Computed values

Task: estimate the HSE06 result for AgCu$_{2}$Ga$_{5}$ (Cm).
Answer: volume 16.0 Å³ per atom

Task: estimate the r2SCAN result for tetragonal scheelite BVO.
Answer: electron effective mass 1.13 m_0

Q: What does r2SCAN give for ScNbRuIn (P4mm) (+1.6% uniaxial strain parallel to [100])?
A: The N(E) within ~0.2 eV of E$_{F}$ is 0.754 states/eV per atom, the mean Fermi speed is 2.528 10⁵ m/s, the strain energy E$_{s}$ is 2.898 meV per atom and the axial stress under uniaxial loading (tensile positive) is 3.128 GPa.

Q: What does rigid-ion Morse (force field) give for ordered Sn$_{0.75}$Ge$_{0.25}$O$_{2}$ (Immm) (-0.8% (001) biaxial strain)?
A: The strain energy E$_{s}$ is 2.610 meV per atom and the average in-plane normal stress (+ tensile, − compressive) is -4.702 GPa.

Task: estimate the EAM (force field) result for Co7Ni5 (Pmm2) (+3% uniaxial strain along [001]).
Answer: strain energy E$_{s}$ 3.405 meV per atom and axial stress under uniaxial loading (tensile positive) 3.419 GPa

Q: What does PBEsol give for TiV$_{2}$Mo (Immm)?
A: The bulk modulus is 186 GPa.

Q: What does HSE06 give for B$_{2}$Al$_{5}$As$_{4}$Bi$_{3}$ (R3m)?
A: The calculated bandgap is 0.00 eV.

Q: What does TASK give for Ti$_{8}$Si$_{2}$C$_{3}$N (Cm) (sheared by +3% between the [001] and [010] axes)?
A: The calculated bandgap is 0.00 eV.